Calculated properties

Q: What does r²SCAN give for rhombohedral YB in R-3m?
A: The atomic volume is 17.2 Å3/atom.

Task: estimate the r²SCAN result for tetragonal ordered HgSe0.75S0.25 in P-4m2.
Answer: atomic volume 28.6 Å3/atom